DFT (PBEsol) gives chlorine substituted for silicon at the coincidence interface between silicon-terminated CoSi2(111) and ruthenium (0001) (one solute per 0.86 nm² of interface, lattice-matched at 7:13 surface cells with a 5.2° twist, mismatch strain of 2% and 2% taken up by Ru) (remark: not checked against measurements; an idealized interface, with no sites tried inside the Ru) a lowest segregation energy, referenced to a substitutional site in bulk CoSi2 (negative values favour segregation) of -0.25 eV.
HSE06 on r²SCAN geometries gives a Ga atom (bonded to 4 O; 3.05 Å from the defect) at an O vacancy (charge +2; the missing O was bonded to 2 Ga and 1 Zn; nearest metals Ga at 3.0 Å, Zn at 3.0 Å, Ga at 3.0 Å, Ga at 3.0 Å and Ga at 3.7 Å) in a-Ga-Zn-O (cation ratio Ga:Zn = 1:1) (remark: such values missed their lab check; a learned potential made the glass; includes a lasting rearrangement of the glass; the sign means little, as η is near 1) a C_Q(⁷¹Ga) of 25.7 MHz.
LDA + Landauer transport predicts that RuAl (CsCl-type) Σ9[1-10](221) STGB with Co on Al sites (1.25 solutes per nm² of boundary) (remark: the same calculation in r2SCAN missed its lab check on pure metals' clean boundaries; what a magnetic solute adds depends strongly on the functional; the functionals differ on the solute's moment; may not be converged) has a ΔRA relative to the clean boundary of 0.196 fΩ m², an AR of 1.01 fΩ m², an average probability of electron reflection of 58.2 % and a specific Landauer conductance (per unit area) of 0.5754 ×10¹⁵ S/m².
r²SCAN+rVV10 gives a short-circuited CoAl(110)/Hf0.5Zr0.5O2(001)/CoAl(110) capacitor with a ferroelectric Pca2_1 film (8 cation planes thick, ordered alloy, CsCl-type CoAl strained to fit the film, abrupt single-domain model, polarization counted from cubic fluorite, polarized from bottom to top, with one O vacancy in the outermost layer at the top interface, one per 79 Å², neutral cell, planes counted from the interface that the polarization points away from) (remark: not checked against measurements; the electrode is strained by up to 6.9%; the defect may be spread over several sites) a mean Bader charge per cation in cation plane 7 of 2.66 e and a mean Bader charge per cation in cation plane 8 of 2.32 e.
HSE06 on r²SCAN geometries gives a Zn atom (bonded to 4 O; 3.62 Å from the defect) at an O vacancy holding one H (charge -1; as H on metal; the missing O was bonded to 2 In and 1 Ga; nearest metals In at 1.9 Å, Ga at 1.9 Å, In at 2.4 Å, Zn at 2.6 Å and Zn at 3.3 Å) in amorphous multicomponent oxide with In, Ga and Zn cations in a mole ratio of 2:1:3 (remark: such values missed their lab check; a learned potential made the glass; it may ionize in a larger cell; metals trap two of the electrons, and in HSE06 such forms are almost never as stable as charge +1) a ⁶⁷Zn quadrupolar coupling constant C_Q of 26.4 MHz.
r²SCAN with a full core hole predicts that an O atom (neighbours Ga at 1.85 Å (which has 4 O), Zn at 1.92 Å (5 O), In at 2.04 Å (5 O); 3.28 Å from the defect) at an O vacancy (charge 0; the missing O was bonded to 1 In, 1 Ga and 2 Zn; nearest metals Ga at 1.6 Å, In at 1.6 Å, Zn at 2.7 Å, Zn at 2.9 Å and Ga at 3.1 Å) in amorphous multicomponent oxide with In, Ga and Zn cations in a mole ratio of 1:1:2 (broadening of 1 eV, energy axis shifted so the ZnO peak matches experiment) (remark: such values missed their lab check; a learned potential made the glass) has an onset energy of the oxygen K-edge NEXAFS spectrum at the 0.25 Mb level of 531.61 eV, an O K-edge XAS intensity-weighted average energy (IWAE, 528–548 eV) of 538.79 eV, an E_peak (O K-edge XAS, peak 1 of 4) of 532.7 eV, an O K-edge XAS peak position (peak 2 of 4) of 537.3 eV, an O K-edge XAS peak energy E_peak (3rd of 4) of 541.4 eV and an O K-edge XAS peak position (4th of 4 peaks) of 545.9 eV.
rev-vdW-DF2 predicts that the reaction 1/2 [RhCl(PF3)2]2(g) + 1/4 CH3OH(g) → Rh(s) + 2 PF3(g) + 1/4 CO(g) + HCl(g) (remark: this method missed its lab check, putting depositions too far uphill) has a reaction energy from total electronic energies of 1.45 eV, a free energy change of the reaction at 200 °C, 1 bar of each gas of -0.65 eV, a free energy change of the reaction at 300 °C, 1 bar of each gas of -1.04 eV and a free energy change of the reaction at 400 °C, 1 bar of each gas of -1.41 eV.
rev-vdW-DF2 gives an ordered monolayer of the phosphonic acid C10H6F17O3P (R-PO(OH)2 → RPO3H* + ½ H2, R = 1H,1H,2H,2H-perfluorodecyl) on bare Ni(111) substrate (2.75 molecules/nm², 1 per cell) (remark: not checked against measurements; uncertain by about 0.2 μB) an adsorption-induced change in the spin magnetic moment of the ferromagnetic slab of 0.1 μB per molecule.
optB86b-vdW on r²SCAN geometries gives Rh migration by the vacancy mechanism in WSi2 (I4/mmm) (on Si's site, paired with a vacancy of Si) (remark: not checked against measurements; an upper bound; activation energies built on it missed their lab check) a migration energy in the (001) plane of 0.73 eV, an upper limit on the migration energy for diffusion in all three dimensions of 2.70 eV and an E_saddle,max (solute hops) − E_min (solute–vacancy pair) of 0.25 eV.
r²SCAN on r²SCAN+rVV10 geometries gives an O atom (in C2H5O; bonded to C, and to Sn of the surface; accepting 2 H bonds from O) of the adsorbed product of the step OH* + EtOH → OEt* + H2O on hydroxylated rutile SnO2(110) with 4.7 terminal and 4.7 bridging OH per nm² (θ = 0.78 nm⁻²) (remark: the product may have lower forms) an initial-state Bader charge of O (no core hole) of -1.21 e, a Bader charge on O in the core-hole state, including the charge of the hole of -0.73 e and a Bader electrons gained by the adsorbate upon core-hole creation (overestimates the charge transfer) of 0.30.
r²SCAN + Landauer transport gives Cl at the Σ9 (114)[1-10] symmetric tilt grain boundary in bcc W (interstitial, 2.35 solute atoms per nm²) (remark: this method missed its lab check on pure metals' clean boundaries; may not be converged) a ΔRA relative to the clean boundary of 0.4 fΩ m², an AR of 1.73 fΩ m², an average probability of electron reflection of 60.0 % and a specific Landauer conductance (per unit area) of 0.3475 ×10¹⁵ S/m².
r²SCAN+rVV10//rev-vdW-DF2 predicts that the decomposition of surface-bound CH3CH2I to surface-bound C2H5 and I on Ir(111) with 7.8 coadsorbed CO per nm² (periodic surface cell of 1.03 square nanometres) (remark: not checked against measurements; the layer rearranges into a higher form than its reference, and a lower one may exist) has a surface reaction energy ΔE, each adsorbate in its own cell of -0.95 eV.
r2SCAN meta-GGA gives In on Zn's site next to N on O's site in wurtzite ZnO (P63mc) (charge 0, C3v symmetry, local vibrational mode: the highest of 2, mainly a stretch of In-N) (remark: its lab check passed, but had no case like this) a harmonic frequency of 646 cm^-1 and a harmonic LVM frequency (defect nitrogen as ¹⁵N instead of ¹⁴N) of 627 cm^-1.
optB88-vdW//rev-vdW-DF2 gives surface decomposition of MoOBr3* to MoOBr2* + Br* on the Si termination of Mo5Si3(110) (remark: the same calculation in rev-vdW-DF2 missed its lab check; the barrier may be too low, as DFT didn't follow the whole path) a reaction barrier measured from the adsorbed reactant of 0.24 eV.
r²SCAN+rVV10//rev-vdW-DF2 predicts that the reaction CH3OH* → CH2OH* + H* on Ru(0001) precovered with 2.9 TMM per nm² (1.02 nm² cell, tmm: trimethylenemethane) (remark: the same calculation in rev-vdW-DF2 missed its lab check on clean surfaces' barriers) has a reaction barrier measured from the adsorbed reactant of 0.61 eV, a reverse activation barrier from the separately adsorbed products of 0.63 eV and a transition-state energy referenced to the vapour-phase reactant of 0.31 eV.
G0W0@ωB97X-D3(BJ)//ωB97X-D3(BJ) predicts that gaseous SiMe3(NH2) (name: aminotrimethylsilane) (remark: not checked against measurements) has an electron binding energy of occupied level 11, numbered downward from the highest with degenerate levels taken together of 22.0 eV, an electron binding energy of occupied level 12, numbered downward from the highest with degenerate levels taken together of 22.8 eV and an electron binding energy of occupied level 13, numbered downward from the highest with degenerate levels taken together of 26.5 eV.